{"formula": "HfO2 + 3.12 at.% Te (cation basis), orthorhombic Pbca, antipolar", "case": "relaxed lattice parameters and positions (zero stress), one Hf31TeO64 SQS, no configurational averaging", "xc": "r2SCAN", "remark": "not checked against measurements", "energy difference from the polar Pca2_1 phase, E − E(Pca2_1) [meV per formula unit]": -11.2}
{"formula": "amorphous InGaZnO4 of low density (5.53 g/cm³)", "case": "O atom (bonded to 1 Ga and 2 Zn; 2.95 Å from the defect) at interstitial H (charge -1; as H on metal; nearest metals Zn at 1.6 Å, Zn at 1.7 Å, Zn at 2.9 Å, Zn at 3.1 Å and In at 3.3 Å)", "xc": "HSE06 on r2SCAN geometries", "remark": "such values missed their lab check; a learned potential made the glass; usually not the lowest form at this charge", "C_Q(¹⁷O) [MHz]": 6.02}